PBEsol gives rhombohedral Al4C3 in R-3m (at 5 GPa) a relative volume variation of -2.817 %. PBEsol predicts that ZnSiN2 in P3m1, No. 156 (under an applied pressure of 4.5 GPa) has a relative volume variation of -2.293 %.